DFT results

r2SCAN+U run on F₆NaW (C2/m) finished: computed least direct gap = 2.09 eV, computed band gap with spin-orbit coupling = 1.92 eV
DFT-HSE06 run on F₂O₂Sr₂ (C2/m) finished: computed least direct gap = 5.34 eV, computed band gap with spin-orbit coupling = 5.04 eV
DFT-r2SCAN run on CsLi₃S₅Y₂ (Cmcm) finished: computed least direct gap = 3.08 eV
DFT-HSE06 run on ScGaTeO6 (P-31c) finished: computed least direct gap = 5.32 eV, computed band gap with spin-orbit coupling = 5.27 eV, computed least direct gap with spin-orbit coupling = 5.32 eV
DFT-HSE06 run on OsC4O4Cl2 (C2/c) finished: computed least direct gap = 4.22 eV, computed band gap with spin-orbit coupling = 4.13 eV, computed least direct gap with spin-orbit coupling = 4.13 eV
GW (G₀W₀@r2SCAN) run on pyrochlore Mn₂O₇Sc₂ finished: computed least direct gap = 3.35 eV, computed band gap with spin-orbit coupling = 3.15 eV, distance between the two spins' valence tops = 0.00 eV, distance between the two spins' conduction bottoms = 0.42 eV, quasiparticle weight at valence top = 0.71, quasiparticle weight at conduction bottom = 0.71
DFT-HSE06 run on Ag2ZnI4 (Pmn21) finished: computed least direct gap = 3.20 eV, computed band gap with spin-orbit coupling = 2.90 eV, computed least direct gap with spin-orbit coupling = 2.90 eV
DFT-HSE06 run on C₅H₇N₃O₃ (P2₁/c) finished: computed least direct gap = 4.60 eV, computed band gap with spin-orbit coupling = 4.60 eV